HSE06 hybrid DFT run on Ge, F-vacancy pair (F_i–v_Ge), at the measured lattice, charge -1, spin 1, about Cs symmetry, nucleus: Ge with 4 Ge at 2.45 Å, 2.45 Å from the atom with the most spin, mean of 2 alike (remark: the ground state is unsure; probably depends on the cell's size; the isotropic part lacks core polarization) finished: isotropic component of the germanium-73 hyperfine tensor = -5.54 MHz, ⁷³Ge dipolar hyperfine constant T (A∥ = a_iso + 2T) = -1.15 MHz
HSE06 hybrid DFT run on underdense amorphous InGaZnO4 of density 5.53 g/cm³, O vacancy holding one H (charge 0; as H on metal; the missing O was bonded to 1 In, 1 Ga and 1 Zn; nearest metals Ga at 1.7 Å, Zn at 2.2 Å, In at 2.3 Å, Ga at 2.8 Å and Ga at 3.3 Å) (remark: not checked against measurements; a learned potential made the glass; it may ionize in a larger cell) finished: energy relative to the average of the two neighboring charge states (positive if this form is never stable) = 1.75 eV
ωB97M-V//r2SCAN+rVV10 run on amorphous Al2O3 with 7.2 OH/nm², reaction O-H* + InMe3 → O-InMe2* + CH4 (first ligand exchange), 1.11 nm² cell (remark: r2SCAN+rVV10 missed its lab check on barriers; one patch of a glass that a learned potential made) finished: transition-state energy relative to the adsorbed state = 0.70 eV, relative energy of the transition state (zero = separated reactants) = -0.57 eV, reverse activation energy from the adsorbed products = 1.96 eV
TASK run on near-interface V_Ga at the Al2O3/In0.5Ga0.5As(001) interface, As-terminated, 2.4 Å into the In0.5Ga0.5As from interface 2, the lower As-terminated (001) face of In0.5Ga0.5As against Al2O3, at a site bonded to 4 As (remark: one site in one model; the defect moves or rebonds away from this site; not converged with the cell's size; the same calculation in HSE06 missed its lab check) finished: effective correlation energy U_eff at charge state +2 = -1.87 eV, effective correlation energy U_eff at charge state +1 = 2.38 eV, effective correlation energy U_eff at charge state 0 = -0.51 eV, effective correlation energy U_eff at charge state -1 = 0.71 eV, effective correlation energy U_eff at charge state -2 = -0.78 eV